r²SCAN gives a film, in (100) orientation, of Fe₂Pd₈Ag (~13 Å thick, indexed on the ordered crystal's axes, outermost Fe replaced by Ni) a net moment of 0.6 μB/atom.

vdW-DF2 predicts that the Co₂NiCu₂(101̄1) surface (R3̄m) (d_slab = 6.4 Å) has a net moment of 0.8 μB/atom.

SCAN predicts that H₄MnO₂Cl₂ (C2/m) (remark: not the ground state) has a net moment of 0.6 μB/atom.

optPBE-vdW gives Co₃OsGa (Cm) a net moment of 0.2 μB/atom.